Calculated properties

crystal	space group	functional	hydrostatic pressure coefficient of the energy gap [meV/GPa]	calculated derivative of the band gap with respect to ln V [eV]	calculated derivative of the smallest direct gap with respect to ln V [eV]	bulk modulus of elasticity [GPa]
TeSeO4	Pmmn	r2SCAN+rVV10	-176	6.72	2.56	38.1
C6H5NO5S	P-1	r2SCAN+rVV10	38.5	-0.73	-0.75	18.9